Calculated properties

When a neutral Cu-on-Al antisite (next to 8 Al, 1 Mo and 3 Ta) in TaMoCuAl8 (Cm) (33-atom cell, from the pure elements) is calculated with r²SCAN, the formation enthalpy is 0.56 eV.
We ran HISS+SOC on Mg2RhAu (P4/mmm) and found that its near-Fermi-level density of states (DOS, window half-width ≈ 0.2 eV) is 0.230 states/eV per atom and its mean Fermi speed is 7.496 10⁵ m/s.
We ran GGA-PBEsol on a S_{P} center (3-fold site) in Ni12P7Y2 (P-6) (on 1 of 14 sublattice sites) and found that its energy of substitution is 0.59 eV.
We ran r²SCAN on a F_{N} center (site 2 of 2) in MoN6Sc5 (C2/m) (on 1 of 18 sublattice sites) and found that its near-Fermi-level density of states (DOS, window half-width ≈ 0.4 eV) is 0.325 states/eV per atom.
When the (010) surface of Al3InSb4 (Cm) (film thickness 11.1 Å) is calculated with LDA, the electron affinity is 4.22 eV.
When the (11-20) surface of Pb2SeSnTe2 (P3m1) (film thickness 8.9 Å) is calculated with HSE, the surface energy σ is 0.20 J/m2.
We ran GGA-PBEsol on a (110) film of Ge4MoW (~9 Å thick, outermost Mo replaced by V) and found that its nearest-neighbor distance averaged over all atoms is 2.588 Å, its z_max − z_min of the atomic positions is 7.181 Å and its nearest-neighbor distance between a substituted site and the rest of the film is 2.560 Å.
When Sr2Sc2Ag2TeSe5 (Cm) is calculated with r²SCAN+rVV10, the harmonic average of the effective mass of holes over crystal directions is 0.761 m₀.
We ran r²SCAN on a Ga_{Cd} center in CdMgS3Zn (Cm) (16.7% Ga doping) (remark: doubtful: the moment doesn't fit the electron count, so bands are partly filled on this k-mesh) and found that its net spin magnetization integrated over the cell is 0.889 μ_B and its maximum spin magnetic moment on a single atom is 0.241 μ_B.
When the (001) surface of FeGeO3 clinopyroxene (C2/c) (film thickness 5.0 Å) is calculated with r²SCAN, the ionization potential (IP) is 4.87 eV.
We ran r²SCAN on AlHf2Ru4Ti (Pmmm) and found that its E_form is -0.83 eV atom⁻¹.
We ran r²SCAN on Sn substituting for Si (next to 6 Ni and 2 Si) in PtNi3Si4 (P21/m) (1 in 16) and found that its energy of substitution is 1.01 eV.